Computed values

Ni3Si2 (space group Pmmn), (111) surface, no spin; r²SCAN; WF 4.73 eV
TiGe₇O₁₆ (space group P2/m, monoclinic); HSE06; a-axis lattice thermal conductivity at 300 K (BTE, HSE06) 20.19 W m-1 K-1; bb component of the lattice thermal conductivity tensor at 300 K (BTE with HSE06 force constants) 40.81 W m-1 K-1; HSE06 lattice thermal conductivity κ_lat in the c direction at 300 K from the phonon Boltzmann equation 23.38 W m-1 K-1; mean free path above which phonons carry half of the heat at 300 K (Boltzmann transport, HSE06) 53.2 nm; orientation-averaged phonon thermal conductivity at 300 K excluding phonon-isotope scattering (BTE with the HSE06 hybrid functional) 29.13 W m-1 K-1; four-phonon scattering rate normalized to the total rate for heat-carrying phonons at 300 K (BTE at the HSE06 level) 4.1 %
Ba₃PbMn₃O₁₀ (space group Cmc2₁, orthorhombic); r²SCAN; maximum magnetic moment on an individual atom 2.42 μB; saturation magnetisation μ_0M_s 0.00 T; ferromagnetic stabilization energy relative to the lowest competing magnetic order -24 meV per magnetic atom
ScTa3O6 (space group R-3); HSE06 (remark: without spin-orbit coupling); computed band gap 0.00 eV